## Zr-doped Σ3 (112)[1-10] symmetric tilt grain boundary of fcc Rh, most stable site, one solute atom per 0.71 nm²
r2SCAN results
d_min(Zr-Rh) at the Zr solute: 2.62 Å
atoms-in-molecules (AIM) charge of the Zr solute atom: 1.77 e
V_Voronoi of the Zr solute: 16.0 Å³